Zr₂Ni₁₄Si₃ in R3̄m, rhombohedral | r2SCAN meta-GGA | EFG Vzz (Zr): 4.91 ×10²¹ V/m² | EFG asymmetry parameter η at the Zr site: 0.00 | magnitude of e²qQ/h at the Zr site: 20.9 MHz | maximum zirconium nuclear quadrupole resonance (NQR) frequency: 6.27 MHz | EFG Vzz (Si): 2.26 ×10²¹ V/m² | EFG asymmetry parameter η at the Si site: 0.90
Bi₂CuSbSe₅ in Cmc2₁, orthorhombic | r2SCAN+rVV10 shifted to the HSE06 gap | calculated onset energy in excess of the band gap Eg: 0.12 eV | direct optical absorption onset E_onset at 10 μm⁻¹: 1.49 eV | α_dir(589 nm): 43 per μm | limiting efficiency of a 0.5-micrometre-thick solar cell based on the direct absorption spectrum: 19.5 %
CaSc2Zr3N6 in C2/m | r2SCAN meta-GGA | unscreened free-electron (Drude) plasma energy: 5.05 eV | unscreened plasma energy (minimum over polarisation directions): 4.84 eV | lowest plasmon energy: 1.96 eV | transparency bandwidth above the plasmon resonance: 0.74 eV | opaque-surface solar absorptance α_sol: 45 % | luminous transmittance of a 10 nm thick film: 92 %
MnFeF₅·2H₂O in Imma, orthorhombic | r2SCAN+U | mean Bader effective charge QB of Mn: 1.69 e | mean Bader effective charge QB of Fe: 2.14 e | mean Bader effective charge QB of O: -1.26 e | mean Bader effective charge QB of H: 0.64 e | mean Bader effective charge QB of F: -0.78 e